Simulation summary

PBE predicts that the point defect V(Ni)^{0} in NiLaSi [I41md] (simulation box of 30 atoms) has a density of states within about 0.4 eV of the Fermi level of 0.809 states/eV per atom.
LDA gives the point defect Sb(Sn) (site 2 of 2) in Bi2Sn4Se7 [C2/m] (dopant: Sb, 25%) (remark: doubtful) a density of states within about 0.4 eV of the Fermi level of 0.258 states/eV per atom.
r2SCAN predicts that GaIn3Sb2N2 [Pm] has a density of states within about 0.4 eV of the Fermi level of 0.141 states/eV per atom.
rev-vdW-DF2 gives MoNbSe4 [P-6m2] a density of states within about 0.4 eV of the Fermi level of 0.405 states/eV per atom.
r2SCAN gives the point defect O(i)^{0} in Ti2Zr2Si3Ge [P1] (simulation box of 32 atoms) a density of states within about 0.4 eV of the Fermi level of 0.395 states/eV per atom.
PBE predicts that Ni3Ti3BSi2 [P-62m] has a density of states within about 0.4 eV of the Fermi level of 0.843 states/eV per atom.
r²SCAN+rVV10 predicts that the point defect V(Ti)^{0} in TiMnSe3 [P1] (simulation box of 30 atoms) has a density of states within about 0.4 eV of the Fermi level of 0.363 states/eV per atom, a spin polarisation near the Fermi level of -4.67 %, a net spin moment of the cell of 0.877 μB and a largest spin moment on one atom of 3.961 μB.
r2SCAN predicts that Ga2Li3 [R-3m] has a density of states within about 0.4 eV of the Fermi level of 0.169 states/eV per atom.
PBE predicts that Au substituting for Pt in orthorhombic PtSi [Pnma] (1 in 16) has a density of states within about 0.4 eV of the Fermi level of 0.272 states/eV per atom.
PBEsol predicts that the point defect Br(Te) in ordered Bi2Te0.5Se0.5 [P-3m1] (dopant: Br, 16.7%) (remark: doubtful) has a density of states within about 0.4 eV of the Fermi level of 0.425 states/eV per atom.
AM05 gives the point defect Mo(W) in hexagonal WC (dopant: Mo, 5.56%) a density of states within about 0.4 eV of the Fermi level of 0.161 states/eV per atom.
GFN1-xTB (tight binding) gives Ge3C [P3m1] a density of states within about 0.4 eV of the Fermi level of 0.109 states/eV per atom.